1. Ta8Nb (I4/mmm), (110) surface, 20.9 Å film: r2SCAN+SOC (remark: doubtful: it includes the strain energy of another functional's geometry) surface energy per unit area 2.6 J m-2
2. (001)-oriented Mn2Pt6Ni surface (Fmmm), d_slab = 11.6 Å: r2SCAN (remark: not the ground state; doubtful) surface energy per unit area 2.1 J m-2
3. MgIr8 (I4/mmm), (100) surface, 8.2 Å film: r2SCAN+D3(BJ) surface energy per unit area 3.6 J m-2
4. (100)-oriented BaCoSi surface (P4/nmm), d_slab = 7.8 Å: GAM (remark: doubtful: it includes the strain energy of another functional's geometry) surface energy per unit area 0.8 J m-2
5. (010)-oriented In2GaP2As surface (Cm), d_slab = 10.2 Å: HSE06 surface energy per unit area 0.6 J m-2
6. (100)-oriented Ti2Ga5 surface (P4/mbm), d_slab = 18.1 Å: PET-OMat-S (machine-learned potential) surface energy per unit area 1.4 J m-2
7. (110)-oriented Ca4AuZn surface (P4/mmm), d_slab = 10.3 Å: r2SCAN+D3(BJ)-ATM surface energy per unit area 0.7 J m-2
8. (100)-oriented Zr2Te surface (C2/m), d_slab = 7.6 Å: r2SCAN+D3(BJ) surface energy per unit area 1.1 J m-2
9. (110)-oriented Nb2WCrC2 surface (P4mm), d_slab = 11.1 Å: BLYP (remark: doubtful: it includes the strain energy of another functional's geometry) surface energy per unit area 1.7 J m-2
10. (001)-oriented NiVO4 surface (C2/m), d_slab = 18.0 Å: r2SCAN surface energy per unit area 0.4 J m-2
11. NiSbTe (P213), (001) surface, 12.5 Å film: N12 (remark: doubtful: it includes the strain energy of another functional's geometry) surface energy per unit area 0.5 J m-2
12. (11-20)-oriented CoAs2O6 surface (P-31m), d_slab = 4.8 Å: HSE06 (remark: not the ground state) surface energy per unit area 1.1 J m-2